{"compound": "Rh7Pd", "space_group": "Fm-3m", "method": "r²SCAN", "Rh 4d contribution to N(EF) in states per eV per Rh atom": 1.45, "Pd 4d contribution to N(EF) in states per eV per Pd atom": 1.27}